Computed values

[r2SCAN+rVV10] BaSrOTe (space group Cmcm): CBM effective mass = 0.83 m₀
[r2SCAN+rVV10] C7H6BrNO (space group P2_12_12_1): CBM effective mass = 8.70 m₀
[r2SCAN+rVV10] Tl2NpI2Cl4 (space group C2/m): CBM effective mass = 9.60 m₀
[r2SCAN+U] Cs2TlNi2F7 (space group I4/mmm): CBM effective mass = 3.20 m₀
[r²SCAN] Y3ScS6 (space group P2_1/m): CBM effective mass = 0.90 m₀
[r²SCAN] Li4TiO4 (space group Cmcm): CBM effective mass = 8.10 m₀
[r2SCAN+U] BaMoAsO6 (space group P312): CBM effective mass = 7.20 m₀
[r2SCAN+U] Mn6(PO4)4·H2O (space group Cc): CBM effective mass = 0.50 m₀